{"formula": "methylated amorphous SiO2 as a model for SiOCH, with 2.8 Si–CH3 nm⁻² and 1.4 OH nm⁻²", "case": "dicarbonyl(cyclopentadienyl)(ethyl)ruthenium adsorbed, 10 Pa gas pressure, 1.45 nm² cell", "xc": "transition-state theory on ωB97M-V//r²SCAN+rVV10", "remark": "not checked against measurements; one patch of a glass that a learned potential made; the slab may have a lower form", "lg θeq for molecular adsorption at 250 °C, with no reactions considered": -7.8}
{"formula": "amorphous Ga-Zn oxide (Ga:Zn = 1:5)", "case": "Zn atom (bonded to 4 O; to 3 O without the defect; 3.63 Å from the defect) at an O vacancy (charge +2; the missing O was bonded to 4 Zn; nearest metals Zn at 2.4 Å, Zn at 2.5 Å, Zn at 2.5 Å, Zn at 2.7 Å and Zn at 3.6 Å)", "xc": "HSE06 on r²SCAN geometries", "remark": "such values missed their lab check; a learned potential made the glass", "nuclear quadrupole coupling constant C_Q of ⁶⁷Zn [MHz]": 29.2}
{"formula": "the gas-phase dissociation POF3⁺ → PF3 + O⁺", "xc": "ωB97M-V//ωB97X-D3(BJ)", "remark": "not checked against measurements", "0 K dissociation energy [eV]": 6.83}
{"formula": "4H-SiC", "case": "Cl in an interstitial position (Cl_i), growth conditions chosen to minimise the dopant's formation energy, Cl chemical potential -1.65 eV referenced to the element", "xc": "r²SCAN with HSE06 band edges", "remark": "a lower state may be missing; not checked against measurements", "ΔEf(q = +1) with the Fermi energy at the VBM [eV]": 8.32, "ΔEf(q = 0) with the Fermi energy at the VBM [eV]": 11.12, "ΔEf(q = -1) with the Fermi energy at the VBM [eV]": 14.10, "defect formation energy with EF halfway between the VBM and CBM [eV]": 9.89}